DFT results

DFT (r2SCAN) run on NiPt₂Au (R-3m, #166) finished: distance between the nearest nickel and platinum atoms = 2.58 Å, shortest Au–Au bond length = 2.77 Å
r²SCAN+rVV10 run on InTiPSe₅ (C2/m, #12) finished: distance between the nearest phosphorus and selenium atoms = 2.13 Å, distance between the nearest titanium and selenium atoms = 2.44 Å, distance between the nearest indium and selenium atoms = 3.11 Å
DFT (r2SCAN) run on Ni₂RhCu₅ (Pbam, #55) finished: shortest Cu–Cu bond length = 2.49 Å, distance between the nearest nickel and copper atoms = 2.50 Å, distance between the nearest nickel and rhodium atoms = 2.53 Å
DFT (r2SCAN) run on Ca₂Rh₂Zn (Immm, #71) finished: distance between the nearest rhodium and zinc atoms = 2.53 Å, distance between the nearest calcium and rhodium atoms = 2.98 Å
DFT (r2SCAN) run on Sc₂Ni₃Ga (P6₃/mmc, #194) finished: shortest Ni–Ni bond length = 2.44 Å, distance between the nearest nickel and gallium atoms = 2.45 Å, distance between the nearest scandium and nickel atoms = 2.81 Å
DFT (r2SCAN) run on Ca2Ag3Zn4Al (P-4m2) finished: distance between the nearest silver and zinc atoms = 2.56 Å, distance between the nearest zinc and aluminum atoms = 2.62 Å, distance between the nearest calcium and zinc atoms = 3.17 Å
DFT (r2SCAN) run on MgSnF₄ (P-1, #2) finished: distance between the nearest magnesium and fluorine atoms = 1.97 Å, distance between the nearest tin and fluorine atoms = 2.09 Å
r²SCAN+rVV10 run on ordered Sr₂.₅Ca₂.₅Sb₃ (Amm2, #38) finished: distance between the nearest calcium and antimony atoms = 3.13 Å, distance between the nearest strontium and antimony atoms = 3.21 Å
DFT (r2SCAN) run on Ag4AuSe2 (Cc) finished: distance between the nearest gold and selenium atoms = 2.59 Å, distance between the nearest silver and selenium atoms = 2.61 Å
DFT (r2SCAN) run on MgHf5Ru6 (Immm) finished: distance between the nearest hafnium and ruthenium atoms = 2.73 Å, distance between the nearest magnesium and ruthenium atoms = 2.80 Å
DFT (r2SCAN) run on MgInSn₂ (P4/mmm, #123) finished: distance between the nearest magnesium and tin atoms = 3.14 Å, shortest In–In bond length = 3.35 Å
DFT (r2SCAN) run on FeCo14Ge (P4/mmm) finished: shortest Co–Co bond length = 2.46 Å, distance between the nearest cobalt and germanium atoms = 2.49 Å, distance between the nearest iron and cobalt atoms = 2.49 Å
DFT (r2SCAN) run on CaInF₅ (Immm, #71) finished: distance between the nearest indium and fluorine atoms = 2.04 Å, distance between the nearest calcium and fluorine atoms = 2.17 Å
DFT (r2SCAN) run on BaCu2Zn9 (I41/amd) finished: distance between the nearest copper and zinc atoms = 2.52 Å, distance between the nearest barium and zinc atoms = 3.36 Å
r²SCAN+rVV10 run on Rb₂LiLuSb₂ (Ibam, #72) finished: distance between the nearest lutetium and antimony atoms = 2.95 Å, distance between the nearest lithium and antimony atoms = 3.01 Å, distance between the nearest rubidium and antimony atoms = 3.68 Å
r²SCAN+U+rVV10 run on Ca₃VCl₈ (R-3m, #166) finished: distance between the nearest vanadium and chlorine atoms = 2.54 Å, distance between the nearest calcium and chlorine atoms = 2.69 Å